DFT results

At the DFT-HSE06 level, the (11-20) surface of CaPdCuGa (space group R3m) (4.3 Å film) shows a calculated band gap Eg of 0.00 eV. According to DFT-HSE06, the (110) surface of AuSnInSe3 (space group Cmcm) (11.5 Å film) has a calculated band gap Eg of 1.00 eV. According to HSE06+D3(BJ), a sheet of TaPtS2Se2 (space group Cm) (4 layers) has a calculated band gap Eg of 0.00 eV. At the DFT-HSE06 level, Na2HgF4(010) surface (space group C2/m) (film thickness 8.5 Å) shows a calculated band gap Eg of 3.88 eV. At the DFT-HSE06 level, CsNa2F3(010) surface (space group Immm) (film thickness 11.4 Å) shows a calculated band gap Eg of 6.66 eV. According to DFT-HSE06, Ca5Mg (space group P-6m2) has a calculated band gap Eg of 0.00 eV. According to DFT-HSE06, Ba5TaNb3O15 (space group P3m1) has a calculated band gap Eg of 4.32 eV. According to DFT (LDA), the (11-20) surface of VMo2CrN4 (space group P-6m2) (5.5 Å film) has a calculated band gap Eg of 0.00 eV.